Computed values

## MgO, migration of the Be<sub>Mg</sub>–V<sub>Mg</sub> pair, q=-2
r²SCAN results
migration barrier for 3D diffusion: 1.96 eV
maximum E<sub>saddle</sub> among steps that move the dopant: 0.36 eV

## La<sub>2</sub>TiVN<sub>5</sub> (010) surface (Cmc2<sub>1</sub>, #36), terminated by a half-occupied layer of N over N, from the bulk band edges
r²SCAN results
E<sub>vac</sub> − E<sub>CBM</sub>: 4.27 eV

## ordered Mg<sub>0.5</sub>Cd<sub>0.5</sub>Te (10-1) surface (Pm, #6), terminated by a half-occupied layer of Cd over 2 Te, from the bulk band edges
r²SCAN+rVV10 results
E<sub>vac</sub> − E<sub>CBM</sub>: 3.98 eV

## Cs2TlBr5 (Pnma), (101) surface, ending in CsTlBr over Br
r²SCAN+rVV10 results
calculated E<sub>gap</sub> at the surface: 0.25 eV

## K<sub>4</sub>Er<sub>3</sub>ScO<sub>8</sub> (R-3m, #166), vacancy on the K sublattice (V<sub>K</sub>), crystallographic site 3a located at 0, 0, 0
r²SCAN with HSE06 band edges results
remark: further charges may be stable
zero-phonon line energy E<sub>ZPL</sub> for capture of an electron by the defect with charge 0: 4.57 eV
Franck–Condon shift for electron capture at charge 0: 1.14 eV
mean energy of the phonons coupled to electron capture by a center of charge 0: 48 meV
lower limit of the Huang-Rhys parameter for electron capture at q = 0: 23.6
classical barrier for electron capture by multiphonon emission at a center of charge 0: 2.59 eV
luminescence peak if a centre of charge 0 captures an electron radiatively: 3.43 eV

## MgSeO<sub>4</sub> (Cmcm, #63), Li on the Mg site (Li<sub>Mg</sub>)
r²SCAN with HSE06 band edges results
remark: further charges may be stable
unpaired electron count at charge 0: 1
unpaired electron count at charge -1: 0.00

## aeschynite-type YCrWO<sub>6</sub> (100) surface, terminated by a half-occupied layer of O over a half-occupied layer of O, WO, Cr, O, Y, 2 O, 2 O, Y, O, Cr, WO, 2 O, 2 O and WO, from the bulk band edges
r²SCAN+U results
E<sub>vac</sub> − E<sub>VBM</sub>: 7.50 eV

## LaAgOTe (P4/nmm), La on Ag's site
r²SCAN with HSE06 band edges results
ZPL (h⁺ capture at q = +1): 1.32 eV
structural relaxation energy after a defect of charge +1 captures a hole: 0.43 eV
average phonon energy for hole capture in charge state +1: 15 meV
lower-bound estimate of the Huang–Rhys parameter S for hole trapping in charge state +1: 29.0
classical barrier ΔE<sub>b</sub> for non-radiative hole capture in the +1 charge state: 0.47 eV
PL band maximum ħω_max for radiative capture of a VBM hole in charge state +1: 0.90 eV